Simulation summary

r²SCAN+rVV10 run on hydroxylated α-Al2O3(0001), with 15.3 bridging OH per nm², C atom (bonded to 2 H, O and C; C-O 1.41 Å, C-C 1.52 Å; one of 3 alike) of intact adsorbed Ti(OEt)4, coverage 0.73 per nm² finished: length of the C–H bond = 1.10 Å, vertical offset Δz from the highest non-H atom of the pre-adsorption surface = 3.2 Å